{"formula": "InSiP", "sg": "R3m, no. 160", "xc": "GGA-PBEsol", "wavenumber of the lowest-lying optical phonon at the Brillouin zone centre (negative if imaginary) [cm-1]": 45.79, "mean phonon thermal conductivity κ_ph at a temperature of 300 K [W m-1 K-1]": 32.28, "lattice contribution to the thermal conductivity normal to the c axis at 300 K [W m-1 K-1]": 35.50, "lattice thermal conductivity κ_L along c at 300 K [W m-1 K-1]": 25.85, "average κ_L at 300 K (isotopically pure) [W m-1 K-1]": 32.68}
{"formula": "LaCo₂GeP", "sg": "I4mm, no. 107", "xc": "r2SCAN meta-GGA", "E_form [eV/atom]": -0.79}
{"formula": "Ru₂AuGa₄", "sg": "I4/mmm, no. 139", "xc": "DFT-LDA", "density of states within about 0.2 eV of the Fermi energy [states/eV per atom]": 0.523}
{"formula": "cesium hexafluorobromate(V) (CsBrF₆)", "sg": "R3̄m, no. 166", "case": "+1.5% biaxial strain in the (11-20) plane", "xc": "DFT-LDA", "E(ε) − E(0) [meV per atom]": 0.927, "half-trace of the in-plane stress tensor (compression negative) [GPa]": 0.591}